{"formula": "monoclinic ordered Hf0.5Zr0.5MoC2", "sg": "C2/m, monoclinic", "xc": "PBEsol", "mean density of states in a window of roughly ±0.2 eV centred on EF [states/eV per atom]": 0.327}
{"formula": "tetragonal Sb2GaAs3", "sg": "I-4m2, tetragonal", "xc": "PBEsol", "mean density of states in a window of roughly ±0.2 eV centred on EF [states/eV per atom]": 0.295}
{"formula": "SnSi2", "sg": "I4/mmm", "xc": "PBE", "mean density of states in a window of roughly ±0.2 eV centred on EF [states/eV per atom]": 0.469, "average vF [10⁵ m/s]": 11.90, "energy difference ΔE with respect to the Imm2 phase [meV atom⁻¹]": 267.3}
{"formula": "monoclinic Zr5C3Si2", "sg": "C2/m, monoclinic", "case": "at 3 GPa", "xc": "LDA", "mean density of states in a window of roughly ±0.2 eV centred on EF [states/eV per atom]": 0.281}
{"formula": "GaBNSb", "sg": "R3m", "xc": "PBEsol", "mean density of states in a window of roughly ±0.2 eV centred on EF [states/eV per atom]": 0.140}
{"formula": "orthorhombic FeNiB2", "sg": "Amm2, orthorhombic", "case": "-2% strain applied along the [010] axis", "xc": "r2SCAN", "mean density of states in a window of roughly ±0.2 eV centred on EF [states/eV per atom]": 0.268, "average vF [10⁵ m/s]": 4.650, "spin polarization near the Fermi level [%]": 20.47, "highest spin moment of any atom [μ_B]": 1.399}
{"formula": "hexagonal ScIn2P2Sb", "sg": "P-6m2, hexagonal", "case": "in the ScIn2P2As lattice", "xc": "PBE+D3(BJ)", "mean density of states in a window of roughly ±0.2 eV centred on EF [states/eV per atom]": 0.478}
{"formula": "tetragonal SrSc2PbO6", "sg": "P4/mmm, tetragonal", "case": "at 3 GPa", "xc": "PBEsol", "mean density of states in a window of roughly ±0.2 eV centred on EF [states/eV per atom]": 0.971}